Crystal	Space group	Functional	Magnetization M [μB/atom]
NaMn₂Cl₆	C2/m, No. 12	r2SCAN+U	1.00